* In2SbTe in P4/mmm: PBEsol energy of formation -0.16 eV per atom
* Ir₄Sn₃Pb₅ in P4̄3m: optB86b-vdW energy of formation 0.01 eV per atom
* W₂SeS₂Te in Cm: rVV10 energy of formation -0.53 eV per atom
* BaMgCuAs₂ in I4̄m2: HSE06 (remark: doubtful: it relaxed to a cell whose proportions differ from the given one's by over 8%) energy of formation -0.78 eV per atom
* CsSnSb in P3m1: r2SCAN energy of formation -0.43 eV per atom
* BaCaAuP in F4̄3m: SevenNet-l3i5 (machine-learned potential) energy of formation -0.85 eV per atom
* Zr₆CoSe₂ in P6̄2m: mBEEF energy of formation -0.74 eV per atom
* Hf₆Al₃C₂N in C2/m: PBEsol energy of formation -0.85 eV per atom